an α-In2Se3-type monolayer of AlGaSeTe2 with Te-Al-Se-Ga-Te stacking from the bottom (the polar form is the one with its fourfold metal below, in the reversed form with its fourfold metal above, on the polar form's lattice) was studied in r²SCAN+rVV10 (remark: not checked against measurements; the polar form is unstable), where its Al-Te bond length (6-coordinated Al) equals 2.71 Å, its Al-Se bond length (6-coordinated Al) equals 2.77 Å, its Ga-Se bond length (4-coordinated Ga) equals 2.34 Å and its Ga-Te bond length (4-coordinated Ga) equals 2.65 Å.